Computed values

Ca2RhIn3 intermetallic (R-3m), point defect Zr_Ca, 1 in 8 by r²SCAN+D3(BJ) (remark: doubtful) -> substitution energy E_sub 0.88 eV
H2Cd2O3 (P-3m1), freestanding sheet, 1 layer by GW (G0W0 from PBE) -> computed lowest direct bandgap 2.597 eV
Fe3Al4 (I4/mmm), (100) surface, 7.4 Å film by PBEsol -> average nearest-neighbor distance 2.456 Å, extent of the slab's atomic coordinates along the surface normal 6.256 Å, shortest nearest-neighbor distance 2.367 Å
platinum (Pt), point defect Si_Pt, 1 in 27 by HSE06 (remark: doubtful) -> substitution energy E_sub -1.89 eV
Sb2SeTe2 (P-1), P substituting for Se (3-fold site), 1 in 6 by rev-vdW-DF2 -> computed E_gap (HOMO-LUMO) 0.000 eV
titanium molybdenum nitride (TiMo7N8) (P-6m2) by HSE06 -> density of states within about 0.4 eV of the Fermi energy 0.319 states/eV per atom
ordered K0.5Na0.5MgBi (P4mm), point defect Mg_Na (q = 0), 24-atom cell by HSE06 -> computed E_gap (HOMO-LUMO) 0.000 eV
lithium barium tantalum oxide (Li3BaTa4O12) (Im-3), point defect V_Li (q = 0), 40-atom cell by HSE06 (remark: doubtful: the average over energy may be far from the value at the Fermi level itself, and can even change the other way) -> density of states within about 0.4 eV of the Fermi energy 0.097 states/eV per atom